First-principles data

Q: What does r2SCAN+U+rVV10 give for NaCrCl4 (space group C2/c, #15)?
A: The μ_0M_s is 0.25 T.